| Formula | Symmetry | Case | Theory | Remark | Result | observed |
|---|---|---|---|---|---|---|
| Cu2CdSiTeS3 | Cm | - | derived from AMSET without the carriers' screening of phonons (r2SCAN's bands fitted to HSE06's, with spin-orbit coupling), and from the phonons' Boltzmann equation (r2SCAN) | - | peak p-type ZT at 600 K with the lattice thermal conductivity scaled from 300 K 0.48 | - |
| CuGaSeS | I2_12_12_1 | - | TASK | - | computed direct–fundamental bandgap difference (TASK) 0.00 eV | - |
| DyAlO3 | Pnma | - | r2SCAN meta-GGA | - | ρ_calc 7.78 g/cc; E_hull (compound itself excluded from the hull) -10 meV per atom | density = 7.702 g/cm³ (perovskite, from unit-cell volume) |
| FePd2Pt5 | P4/mmm | - | r2SCAN meta-GGA | - | formation enthalpy -0.18 eV per atom | - |
| TiV3 | Cmmm | - | DFT (PBEsol) | - | total magnetic moment per atom 0.00 Bohr magnetons per atom | - |
| ZnNiSi2O6 | C2/c | - | Boltzmann equation in r2SCAN+U | without scattering by spins | ratio of κph along the most conductive direction to that along the least conductive (300 K, Boltzmann equation, r²SCAN+U) 1.96; κ_lat along the lowest-conductivity axis (T = 300 K, BTE, r²SCAN+U) 5.49 W/(m K); directionally averaged κL at room temperature (BTE, r2SCAN+U) 7.27 W/(m K); κl,avg at room temperature and grain size d = 50 nm from r²SCAN+U 4.1 W/(m K) | - |
| CdGaON | Pmn2_1 | - | r2SCAN meta-GGA | - | formation enthalpy -0.91 eV per atom | - |
| Sc2HfO5 | Cmc2_1 | - | Boltzmann equation in the hybrid HSE06 | - | off-diagonal fraction κOD/κL at room temperature from phonon Boltzmann transport at the HSE06 level 3.04 %; ratio of maximum to minimum directional lattice thermal conductivity at room temperature from the Boltzmann transport equation with HSE06 1.39; lattice thermal conductivity along the least conductive direction at room temperature (BTE, HSE06) 10.20 W/(m K); mean ratio of phonon linewidth to phonon frequency at room temperature from the Boltzmann equation with HSE06 force constants 1.72 %; Tr(κph)/3 at room temperature at the HSE06 level 12.7 W/(m K) | - |
| NaGaS2 | I-42d | - | HSE06 hybrid DFT | - | computed Eg 3.81 eV | - |
| AgCdGaTe3 | Cm | - | G0W0 with spin-orbit coupling | - | computed Eg 0.73 eV | - |
| YMn4Al8 | I4/mmm | - | r2SCAN meta-GGA | - | incompressibility 96 GPa | - |
| Sc4GeS2 | Cmcm | - | r2SCAN+rVV10, from the optical spectrum | - | free-carrier plasma frequency ωp 2.43 eV | - |
| AlTi4Se8 | F-43m | - | r2SCAN meta-GGA | - | largest atomic magnetic moment 0.57 Bohr magnetons; spontaneous magnetization 0.00 T; spin polarization ratio at the Fermi energy (absolute value) 0.00 %; energetic preference for ferromagnetism over the lowest-lying alternative ordering -9 meV per magnetic atom | - |
| W2FeB2 | Immm | - | r2SCAN meta-GGA | - | incompressibility 318 GPa | - |
| Ca2SiSe4 | Pnma | - | strained cells' levels (r2SCAN, without spin-orbit coupling) | - | valence-band deformation potential 1.3 eV | - |
| Ca3Si9B36C | R3m | - | r2SCAN meta-GGA | - | ρ_calc 2.61 g/cc; E_hull (compound itself excluded from the hull) -30 meV per atom; energy of cohesion 5.96 eV per atom | - |
| lithium indium molybdate | C2/c | - | r2SCAN meta-GGA | - | ρ_calc 5.35 g/cc; E_hull (compound itself excluded from the hull) -5 meV per atom; energy of cohesion 5.29 eV per atom | LiInMo2O8 (phase not stated): density = 4.21 g/cm³ (single crystal) |
| Ni2PdSi | Cmcm | - | r2SCAN meta-GGA | - | ρ(300 K) for 8 nm × 8 nm wire (r2SCAN, SOC-corrected where applicable) 19.8 μΩ-cm; Drude relaxation time at room temperature (r2SCAN, with any spin-orbit correction) 19.1 fs; r2SCAN Ziman electron-phonon resistivity at 77 K, SOC-corrected where applicable 1.70 μΩ-cm; plasma frequency ωp (r²SCAN, with any spin-orbit correction) 4.80 eV; temperature coefficient of the phonon-limited resistivity at room temperature (r2SCAN, with any spin-orbit correction) 0.371 % per K; resistivity anisotropy ρ_max/ρ_min (r2SCAN, with any spin-orbit correction) 1.30 | - |
| Na2Zr(OH)6 | R3 | - | r2SCAN+rVV10 | - | total magnetic moment per atom 0.00 Bohr magnetons per atom | - |
| MgNiP2O7 | C2 | (010) surface | r2SCAN+U | - | surface energy σ 0.96 J m⁻² | - |
| BaNi2F6 | P-31m | temperature: 300 | HSE06 hybrid DFT | - | 4-phonon scattering normalised by total scattering for heat-transporting modes at room temperature (phonon Boltzmann equation, HSE06 hybrid DFT) 10.0 %; Λ50 at room temperature (phonon BTE, HSE06) 18.7 nm | - |
| YMn2Ge2(104) surface | I4/mmm | - | r2SCAN meta-GGA | - | surface energy σ 1.18 J m⁻² | - |
| RaNi2F6 | P-31m | - | r2SCAN+U | - | incompressibility 69 GPa | - |
| Ba3SrMg2Si4O14(11-1) surface | Cm | - | r2SCAN meta-GGA | - | surface energy σ 0.96 J m⁻² | - |
| K3GdI6 | C2 | - | r2SCAN+rVV10 | - | frequency of the lowest Γ-point optical mode 20 1/cm | - |
| Sr2Cu3O5 | Immm | - | r2SCAN+U with the gap of HSE06, with independent particles | - | film extinction coefficient at 365 nm 1.10; optical constant n of the film at a wavelength of 365 nm 2.67 | - |
| Nb3SeS3(001) surface | P2_1/m | - | r2SCAN+rVV10 | - | surface energy σ 0.95 J m⁻² | - |
| Cd4Al6O12Te | I-43m | - | DD-RSH-CAM with spin-orbit coupling | - | computed Eg 5.19 eV | - |
| L12 trinickel silicide | - | - | r2SCAN meta-GGA | - | computed Eg 0.00 eV | band gap = 0 eV (metallic, no gap) |
| MnNi3Ge2 | P21/m | double counting: fixed, bands: r2scan, kelvin: 600 | r2SCAN+DMFT at 600 K with a fixed double counting | - | relative resistivity variation (assumed scattering rate 1/τ → 0.1/τ) 5 %; thermoelectric power factor S²σ of the paramagnetic phase at 600 K from DMFT 0.0 μW/(cm K²); κe(600 K) from paramagnetic DMFT 9.9 W/(m K) | - |
| calcium tungstate | I4_1/a | - | strained cells' stresses (r2SCAN+U) | - | longitudinal elastic stiffness given to AMSET 135 GPa | - |
| Hg2P3Cl | C2/c | - | HSE06 hybrid DFT | - | computed smallest direct gap 2.31 eV; computed band gap in the presence of spin-orbit coupling 1.72 eV | - |